Computed values

Calculations on Fe at the In position (Fe_In) in bixbyite In2O3 (charge 0, spin 5/2, on the In site with 6 O at a mean 2.19 Å, about C2 symmetry, nucleus: In with 6 O at 2.13 to 2.24 Å, 3.83 Å from the atom with the most spin, mean of 2 alike) with DD-PBE0 on HSE06 geometries (remark: the sign means little, as η is near 1) yield a quadrupole coupling eQVzz/h of ¹¹⁵In of -103 MHz.